PBEsol gives the polar Pca2₁ phase of Hf0.5Zr0.5O2 with 6.25 cat.% Fe and compensating vacancies on 1.56% of O sites (fully relaxed, one Hf15Zr15Fe2O63 special quasirandom structure (SQS), single-domain, x_1 along the long axis and x_3 along P, with P referenced to fluorite) (remark: not checked against measurements) a piezoelectric constant e33 of -1.74 C/m², a piezoelectric constant e31 of -2.24 C/m², a piezoelectric constant e32 of -1.95 C/m², a piezoelectric constant e15 of -0.31 C/m² and a piezoelectric constant e24 of 0.67 C/m². r2SCAN+rVV10 predicts that Zn and Ti co-doped wurtzite GaN (25% and 25% of cation sites, respectively) (zero stress, one Ga24Zn12Ti12N48 special quasirandom structure (SQS), single-domain) (remark: not checked against measurements) has a piezoelectric constant e33 of 1.05 C/m², a piezoelectric constant e31 of -0.39 C/m², a piezoelectric constant e15 of -0.21 C/m² and a piezoelectric constant e31,f of a clamped film of -0.82 C/m². PBEsol predicts that polar orthorhombic (Pca21) HfO2 with Ba on 3.12% of the cation sites and compensating vacancies on 1.56% of the O sites ((111) film at +1% biaxial strain, one quasi-random Hf31BaO63 cell, single domain, axis 1 the long one and 3 along the polarization as counted from fluorite) (remark: not checked against measurements) has a piezoelectric constant e33 of -1.30 C/m², a piezoelectric constant e31 of -1.87 C/m², a piezoelectric constant e32 of -1.59 C/m², a piezoelectric constant e15 of -0.34 C/m² and a piezoelectric constant e24 of 0.56 C/m². PBEsol gives polar orthorhombic (Pca21) Hf0.5Zr0.5O2 (film orientation (011), biaxial strain +1%, alloy model: one Hf16Zr16O64 SQS, domain state: single, tensor axes: 1 = long axis, 3 = P direction from the fluorite reference) (remark: not checked against measurements) a piezoelectric constant e33 of -1.50 C/m², a piezoelectric constant e31 of -2.02 C/m², a piezoelectric constant e32 of -1.74 C/m², a piezoelectric constant e15 of -0.36 C/m² and a piezoelectric constant e24 of 0.68 C/m². HSE06 predicts that wurtzite GaN with Mg on 4.17% of the cation sites and Zr on 4.17% of the cation sites (stress-free, one quasi-random Ga44Mg2Zr2N48 cell, single domain) (remark: not checked against measurements) has a piezoelectric constant e33 of 0.94 C/m², a piezoelectric constant e31 of -0.44 C/m², a piezoelectric constant e15 of -0.29 C/m² and a piezoelectric constant e31,f of a clamped film of -0.71 C/m². r²SCAN gives cation-deficient wurtzite ZnO with 4.17% of cation sites vacant to compensate Ge on 4.17% of cation sites (zero stress, one Zn44Ge2O48 special quasirandom structure (SQS), single-domain) (remark: not checked against measurements) a piezoelectric constant e33 of 1.24 C/m², a piezoelectric constant e31 of -0.64 C/m², a piezoelectric constant e15 of -0.46 C/m² and a piezoelectric constant e31,f of a clamped film of -1.24 C/m². r²SCAN predicts that Mg and Zr co-doped wurtzite GaN (25% and 25% of cation sites, respectively) (zero stress, one Ga24Mg12Zr12N48 special quasirandom structure (SQS), single-domain) (remark: not checked against measurements) has a piezoelectric constant e33 of 2.55 C/m², a piezoelectric constant e31 of -0.50 C/m², a piezoelectric constant e15 of -0.24 C/m² and a piezoelectric constant e31,f of a clamped film of -2.13 C/m². LDA predicts that cation-deficient wurtzite Al0.67Sc0.33N with 2.08% of cation sites vacant to compensate Si on 6.25% of cation sites (zero stress, one Al28Sc16Si3N48 special quasirandom structure (SQS), single-domain) (remark: not checked against measurements) has a piezoelectric constant e33 of 2.69 C/m², a piezoelectric constant e31 of -0.69 C/m², a piezoelectric constant e15 of -0.32 C/m² and a piezoelectric constant e31,f of a clamped film of -2.61 C/m². PBEsol predicts that the polar Pca2₁ phase of Hf0.5Zr0.5O2 with 6.25 cat.% Ga and compensating vacancies on 1.56% of O sites (film orientation (111), biaxial strain +1%, alloy model: one Hf15Zr15Ga2O63 SQS, domain state: single, tensor axes: 1 = long axis, 3 = P direction from the fluorite reference) (remark: not checked against measurements) has a piezoelectric constant e33 of -1.18 C/m², a piezoelectric constant e31 of -1.82 C/m², a piezoelectric constant e32 of -1.56 C/m², a piezoelectric constant e15 of -0.30 C/m² and a piezoelectric constant e24 of 0.86 C/m². r2SCAN+rVV10 predicts that polar orthorhombic (Pca21) Hf0.5Zr0.5O2 with Yb on 18.8% of the cation sites and compensating vacancies on 4.69% of the O sites (stress-free, one quasi-random Hf13Zr13Yb6O61 cell, single domain, axis 1 the long one and 3 along the polarization as counted from fluorite) (remark: not checked against measurements; the polar phase is strongly distorted) has a piezoelectric constant e33 of -0.47 C/m², a piezoelectric constant e31 of 0.17 C/m², a piezoelectric constant e32 of -0.67 C/m², a piezoelectric constant e15 of 0.23 C/m² and a piezoelectric constant e24 of 0.77 C/m². HSE06 predicts that the polar Pca2₁ phase of Hf0.25Zr0.75O2 with 3.12 cat.% Ca and compensating vacancies on 1.56% of O sites (fully relaxed, one Zr24Hf7CaO63 special quasirandom structure (SQS), single-domain, x_1 along the long axis and x_3 along P, with P referenced to fluorite) (remark: not checked against measurements) has a piezoelectric constant e33 of -1.19 C/m², a piezoelectric constant e31 of -1.65 C/m², a piezoelectric constant e32 of -1.63 C/m², a piezoelectric constant e15 of -0.27 C/m² and a piezoelectric constant e24 of 0.57 C/m². PBEsol predicts that Sc-substituted wurtzite GaN (41.7% cation-site substitution) ((0001) film, +2% biaxial strain, one Ga28Sc20N48 SQS, single-domain) (remark: not checked against measurements) has a piezoelectric constant e33 of 2.91 C/m², a piezoelectric constant e31 of -0.51 C/m², a piezoelectric constant e15 of -0.14 C/m² and a piezoelectric constant e31,f of a clamped film of -2.92 C/m².